| Formula | Space group | System | Theory | Remark | E_ads per Cl atom (vs. ½ Cl2, negative = exothermic, ZPE excluded) [eV] |
|---|---|---|---|---|---|
| nickel monoaluminide (NiAl) | Pm-3m | self-supporting film (orientation (111), thickness 1.07 nm), thickness 13 atomic layers, two Al-terminated surfaces, plus an ordered top-side Cl adlayer, areal density 7.1 at./nm² | PBEsol on rescaled r2SCAN geometries | not checked against measurements | -2.24 |
| copper (Cu) | Fm-3m | self-supporting film (orientation (111), thickness 0.62 nm), 3 atomic planes, ordered array of 9 Cl adatoms per nm² on the upper surface | r2SCAN | not checked against measurements; the adsorbed atoms are so close that they probably repel and overlap | -0.94 |
| iridium (Ir) | Fm-3m | self-supporting film (orientation (100), thickness 0.77 nm), 4 atomic planes, ordered array of 6.7 Cl adatoms per nm² on the upper surface | PBEsol on rescaled r2SCAN geometries | not checked against measurements | -2.14 |
| cobalt monoaluminide (CoAl) | Pm-3m | self-supporting film (orientation (110), thickness 1.2 nm), 6 atomic planes, ordered array of 8.9 Cl adatoms per nm² on the upper surface | PBEsol | not checked against measurements; the adsorbed atoms are so close that they probably repel and overlap | -1.83 |
| elemental ruthenium (Ru) | P6_3/mmc | self-supporting film (orientation (0001), thickness 1.07 nm), 5 atomic planes, ordered array of 7.9 Cl adatoms per nm² on the upper surface | RPBE on rescaled r2SCAN geometries | not checked against measurements; the adsorbed atoms are so close that they probably repel and overlap | -1.31 |
| AlIr | Pm-3m | self-supporting film (orientation (110), thickness 1.06 nm), 5 atomic planes, ordered array of 7.9 Cl adatoms per nm² on the upper surface | r2SCAN | not checked against measurements; the adsorbed atoms are so close that they probably repel and overlap | -1.76 |
| cobalt disilicide (CoSi2) | Fm-3m | self-supporting film (orientation (100), thickness 1.24 nm), thickness 9 atomic layers, two Si-terminated surfaces, plus an ordered top-side Cl adlayer, areal density 7.1 at./nm² | r2SCAN | not checked against measurements | -2.23 |